Computed values

Compound & Space group & Case & Functional & Remark & Substitution energy [eV] \\
\hline
Y2Si2O7 & P21/m & Sc substituting for Y (Sc(Y)), 1/8 substitution & HSE & - & 0.82 \\
TlCuMnSe2 & I-4m2 & Al substituting for Mn, 1 in 5 & r²SCAN & not the ground state & 0.60 \\